Task: estimate the DD-PBE0 on HSE06 geometries result for Ru_{Al} in corundum (Al2O3) (charge -2, spin 1/2, about C1 symmetry, nucleus: O with 3 Al at 1.75 to 1.86 Å and 1 Ru at 2.23 Å, 2.23 Å from the atom with the most spin) (remark: this charge is never the stable one).
Answer: ¹⁷O Fermi contact term -74.5 MHz, axial component of the ¹⁷O hyperfine tensor, (A∥ − A_iso)/2 -9.18 MHz, eQV_zz/h at the ¹⁷O nucleus 2.48 MHz and spin density integrated over the atom's Voronoi cell 0.062 electrons

Task: estimate the r2SCAN on HSE06 geometries result for N on O's site next to Nb on Hf's site in monoclinic HfO2 (P21/c) (charge +1, spin 1/2, on the O site with 3 Hf at a mean 2.08 Å, about C1 symmetry, nucleus: O with 3 Hf at 2.17 to 2.27 Å and 1 Nb at 2.20 Å, 2.85 Å from the atom with the most spin) (remark: this charge is never the stable one; in a test radical the isotropic part was over 25% off the all-electron value).
Answer: ¹⁷O Fermi contact term -8.71 MHz and axial component of the ¹⁷O hyperfine tensor, (A∥ − A_iso)/2 -4.25 MHz